First-principles data

Ge, Mn_Ge, ground-state structure at each charge state q by HSE (remark: it may have changed its form) => E_form(ε = -1%) − E_form(ε = 0), uniaxial σ ∥ [110], q = -1, E_F = E_V, lowest-energy orientation -115 meV
zinc-blende SiGe, Cu_Si, alloy with ordered site occupancies, energetically preferred defect structure taken separately for each charge by HSE (remark: the spin is unsure; it may have changed its form; not checked against measurements) => strain-induced shift in formation energy for the lowest-energy defect orientation, uniaxial stress along [110], -1% strain, q = 0 -119 meV, strain-induced shift in formation energy for the lowest-energy defect orientation, uniaxial stress along [110], +1% strain, q = 0 -82 meV